Calculated properties

Task: estimate the HSE result for interstitial H near the a-Al2O3/a-In3GaZn2O8 interface (5.8 Å into the amorphous Al2O3 from interface 1, bonded to 1 O at charge +1, bonded to 2 Al at charge -1) (remark: one site in one model; a metastable level; its depth differs with its charge; this method missed its lab check).
Answer: (0/-1) charge transition level above the VBM of amorphous In3GaZn2O8 1.86 eV, trap depth below the conduction band of amorphous In3GaZn2O8, 0/-1 transition 0.41 eV, (0/-1) charge transition level above the VBM of amorphous Al2O3 1.97 eV and trap depth below the conduction band of amorphous Al2O3, 0/-1 transition 3.47 eV

Task: estimate the HISS result for substitutional aluminum (Al_In) near the interface in an amorphous HfO2-on-In3GaZn2O8 stack, both layers amorphous (3.3 Å into the amorphous In3GaZn2O8 from interface 1) (remark: one site in one model; a metastable level in HSE06; includes a wider rearrangement of the stack; the same calculation in HSE06 missed its lab check).
Answer: (+2/+1) charge transition level above the VBM of amorphous In3GaZn2O8 1.86 eV